Q: What does HSE give for Ti4C2SSe (#187) (remark: doubtful: it includes the strain energy of another functional's geometry)?
A: The energy of formation is -1.3 eV per atom.

Task: estimate the HSE result for the (110) facet of Sc-Pd-Ni-Ga compound ScPdNiGa (#216) (8.7 Å slab).
Answer: density of states within about 0.2 eV of the Fermi level 0.437 states/eV per atom

Task: estimate the PBEsol+SOC result for IrPdCo2Si2 (P4mm).
Answer: density of states within about 0.4 eV of the Fermi level 1.015 states/eV per atom, largest spin moment on one atom 0.486 μB and largest orbital moment on one atom, in size 0.047 μB

Q: What does BEEF-vdW give for magnesium rhodium palladium boride (MgRh2PdB) (#123)?
A: The density of states within about 0.4 eV of the Fermi level is 0.797 states/eV per atom.

Q: What does PET-OMat-S (machine-learned potential) give for Br substituting for Te in Ga2S2Te (I41md) (1 in 6)?
A: The substitution energy is 0.0 eV.

Task: estimate the r²SCAN result for a neutral selenium antisite on the lead site (SePb) (site 5 of 5) in Mg2Pb5S5Se2 (#8) (42-atom supercell, referenced to the pure elements).
Answer: defect formation energy 2.5 eV

Q: What does HSE give for a neutral Li interstitial in CuBi3O6 (P2/m) (40-atom cell) (remark: doubtful)?
A: The computed widest gap near the Fermi level is 1.387 eV.

Q: What does DFT-LDA give for the (010) facet of ordered Cd0.5Zn0.5O (#33) (13.7 Å slab)?
A: The electron affinity is 5.6 eV.

Q: What does r²SCAN give for Ti2Ag2Cu2AlGa (P-4m2) (remark: doubtful: the cell and its end members may not have kept one structure)?
A: The energy of mixing from TiAgCuAl and TiAgCuGa in the F-43m structure is -2.476 meV/atom.

Task: estimate the SOGGA11 result for an arsenic substitutional on antimony (AsSb) (next to 3 Al and 1 Ga) in ordered Ga0.25Al0.75Sb (#25) (1 of 16 replaced).
Answer: substitution energy -0.6 eV

Q: What does GGA-PBEsol give for a molybdenum substitutional on zinc (MoZn) in wurtzite zinc monoxide (1 of 18 replaced) (remark: doubtful)?
A: The net spin moment of the cell is 2 μB.

Task: estimate the r²SCAN result for a sulfur substitutional on phosphorus (SP) (9-fold site) in ytterbium rhodium phosphide (YbRh6P4) (#143) (1 of 12 replaced).
Answer: substitution energy 1.8 eV